| Compound | Case | Functional | Remark | σn(T = 300 K) for direct multiphonon capture of an electron at a defect of charge +2 [cm²] |
|---|---|---|---|---|
| 4H-SiC | Ge incorporated on the Si sublattice complexed with a C monovacancy (GeSi–VC), hk configuration, Si(h) and C(k) sites, total magnetic moment 0 μ_B for q = +2 and 1 μ_B for q = +1 | HISS + one-dimensional multiphonon theory with HSE06 coupling | the carrier changes its orbital on the way; from an extrapolated curve; other routes probably dominate; such values missed their lab check badly, and real capture can be far faster | 1.3e-20 |